First-principles data

## tetragonal Ag1 Ni1 Pt4 [P4/mmm, tetragonal], spin-paired calculation
BEEF-vdW results
remark: doubtful: it includes the strain energy of another functional's geometry
energy with respect to the ferromagnetically initialized state: 90.30 meV per Ni atom

## rhombohedral As1 Cl3 [R-3, rhombohedral], under an applied pressure of 3 GPa
r2SCAN-L results
calculated direct gap Eg,dir: 3.775 eV

## orthorhombic As2 Ga1 In3 Sb2 [Pmm2, orthorhombic]
DFT (PBEsol) results
bulk modulus: 51 GPa

## rhombohedral Ba1 Ga1 Li1 Pd1 [R3m, rhombohedral]
r2SCAN+SOC results
density of states within about 0.2 eV of the Fermi energy: 0.720 states/eV per atom